PBEsol+D3(BJ) predicts that wurtzite InAs has a Hill shear modulus of 25.46 GPa, a Hill-averaged Young's modulus of 66.86 GPa, an elastic stiffness coefficient c11 of 95.97 GPa, an elastic stiffness coefficient c12 of 45.97 GPa, an elastic stiffness coefficient c13 of 34.84 GPa and an elastic stiffness coefficient c33 of 113.3 GPa. In experiments on InAs (F-43m), the shear modulus is 28 GPa and the Young's modulus is 74 GPa.
SevenNet-0 (machine-learned potential) gives orthorhombic Mg2ZnGe in Cmcm (remark: doubtful: it relaxed to a cell whose proportions differ from the given one's by over 8%) a Hill shear modulus of 9.35 GPa, a Hill-averaged Young's modulus of 26.51 GPa, a νH of 0.417, a speed of sound (longitudinal, polycrystalline) of 4.011 km s⁻¹, a transverse wave speed cT in a polycrystalline solid of 1.510 km s⁻¹ and a Debye temperature ΘD from the average sound velocity of 191.5 K.
PET-OMAD-S (machine-learned potential) gives rhombohedral Ga2TeS in R-3m a Hill shear modulus of 18.21 GPa, a Hill-averaged Young's modulus of 49.65 GPa, an elastic stiffness coefficient c11 of 86.88 GPa, an elastic stiffness coefficient c12 of 51.27 GPa, an elastic stiffness coefficient c13 of 45.11 GPa and an elastic stiffness coefficient c33 of 87.44 GPa.
PET-MAD-S 1.6 (machine-learned potential) gives monoclinic Pb2ZnS2Se in Cm a Hill shear modulus of 9.09 GPa, a Hill-averaged Young's modulus of 23.59 GPa, a νH of 0.297, a speed of sound (longitudinal, polycrystalline) of 2.229 km s⁻¹, a transverse wave speed cT in a polycrystalline solid of 1.197 km s⁻¹ and a Debye temperature ΘD from the average sound velocity of 132.4 K.